Sr3Mg2Cu2As4 (No. 164) was studied in r2SCAN with HSE06 band edges, where its p-type limit of EF − EV equals -1.20 eV and its n-type doping limit below the CBM equals 0.58 eV.
PdSe2 (palladium diselenide) (No. 14) was studied in r2SCAN+rVV10 with HSE06 band edges, where its p-type limit of EF − EV equals -1.14 eV and its n-type doping limit below the CBM equals -0.31 eV.